DFT results

As₂O₂S (P1) was studied in r2SCAN+rVV10 with the gap of HSE06, with independent particles, where its extinction coefficient k of the film at 193 nm equals 1.28 and its n_film(193 nm) equals 2.29.
Ba5O3Se2 (Immm) was studied in r2SCAN+rVV10 with the gap of HSE06, with independent particles, where its extinction coefficient k of the film at 193 nm equals 1.17 and its n_film(193 nm) equals 2.42.
BaBi₂O₄ (C2/m) was studied in r2SCAN+rVV10 with the gap of HSE06, with independent particles, where its extinction coefficient k of the film at 193 nm equals 1.18 and its n_film(193 nm) equals 2.22.
Within r2SCAN+D4, with independent particles, GeSb4Te4 (P-3m1) is found to have an extinction coefficient k of the film at 193 nm of 1.40 and a n_film(193 nm) of 1.20.
Within r2SCAN+U with the gap of HSE06, with independent particles, Cu₂NiO₄ (C2/c) is found to have an extinction coefficient k of the film at 193 nm of 1.02 and a n_film(193 nm) of 1.36.
Co₃PtBe₄ (P4/mmm) was studied in r2SCAN, with independent particles, where its extinction coefficient k of the film at 193 nm equals 1.64, its n_film(193 nm) equals 1.71 and its film thickness required to reach an optical density of 3 at 193 nm equals 66 nm.
ordered Ba₂GaTa₀.₁₂₅Nb₀.₈₇₅O₆ (I4mm) was studied in r2SCAN with the gap of HSE06, with independent particles, where its extinction coefficient k of the film at 193 nm equals 1.15 and its n_film(193 nm) equals 2.34.
Within r2SCAN+D4, with independent particles, Hf₅N₄ (P3̄m1) is found to have an extinction coefficient k of the film at 193 nm of 1.48 and a n_film(193 nm) of 2.35.
LuHfCN (P4/mmm) was studied in r2SCAN, with independent particles, where its extinction coefficient k of the film at 193 nm equals 1.41 and its n_film(193 nm) equals 2.16.
HfCuSi (Pnma) was studied in r2SCAN, with independent particles, where its extinction coefficient k of the film at 193 nm equals 2.34, its n_film(193 nm) equals 1.98 and its film thickness required to reach an optical density of 3 at 193 nm equals 45 nm.
In₃Ga₃TeSe₅Cl₆ (P1̄) was studied in r2SCAN with the gap of HSE06, with independent particles, where its extinction coefficient k of the film at 193 nm equals 1.20 and its n_film(193 nm) equals 2.26.
Within r2SCAN with the gap of HSE06, with independent particles, Pb₃MoO₆ (P2₁/m) is found to have an extinction coefficient k of the film at 193 nm of 1.38 and a n_film(193 nm) of 2.27.